Experimentally, Dy2O3 (Ia-3) has a band gap of 5.0 eV. Calculations on rhombohedral dysprosium oxide (Dy2O3) (space group R-3m) with HSE06 (remark: 4f levels left out) yield a calculated band gap of 5.05 eV.

Calculations on trigonal Lu2Ca3O6 (space group P-3m1) with r²SCAN yield a bulk modulus of 133 GPa.

With HSE06, we obtain for rhombohedral Bi2Se2S (space group R-3m) (remark: without spin-orbit coupling) a calculated band gap of 0.70 eV.

With r²SCAN, we obtain for cubic potassium orthovanadate (K3VO4) (space group P213) a density of 2.73 g/cm³, an energy above competing phases of 17 meV/atom and a cohesive energy of 4.68 eV/atom.

With r²SCAN, we obtain for a (110) slab of tetragonal ordered Mg0.5Hg0.5S (space group I-42d) an ionization potential of 6.35 eV.

With r2SCAN+rVV10, we obtain for SrCu2SiSe4 (space group P3121) a bulk modulus of 57 GPa.

With r²SCAN, we obtain for a (113) slab of tetragonal CuFe3Sr2As4 (space group P42/mcm) a surface energy of 0.65 J/m2.

Calculations on a (100) slab of monoclinic Sr23SiO24 (space group Cm) with r²SCAN (remark: may be polar) yield a surface energy of 0.62 J/m2.